DFT results

CuGa2AsSeS (C2221) by MVS -> average electron effective mass 0.17 m_0
magnesium titanate (Cmc21) by DFT (PBEsol) (remark: doubtful) -> average electron effective mass 2.04 m_0
K2SnH6 (Fm-3m) by DFT-LDA -> average electron effective mass 0.35 m_0
Au2TiSe3 (Imm2) by mTASK (remark: doubtful) -> average electron effective mass 2.65 m_0
HgCd5S4Te2 (R3) by r2SCAN meta-GGA -> average electron effective mass 0.10 m_0
In4C2SSe (I-4) by mBJ -> average electron effective mass 0.12 m_0
GaAl2BSb4 (Pm) by optPBE-vdW (remark: doubtful: the gap is so narrow that the bands may be inverted) -> average electron effective mass 0.19 m_0
GaB2NP2 (P3m1) by DFT-LDA (remark: doubtful) -> average electron effective mass 0.37 m_0
AgLi4NBr2 (R-3m) by PBEsol+D3(BJ) -> average electron effective mass 0.25 m_0
GaAl3P3Sb (R3m) by r2SCAN meta-GGA -> average electron effective mass 0.24 m_0
CsRb2Au3Sb2 (R-3m) by r2SCAN meta-GGA -> average electron effective mass 0.34 m_0
Sc2PbHfO6 (R3) by HSE06 hybrid DFT -> average electron effective mass 0.97 m_0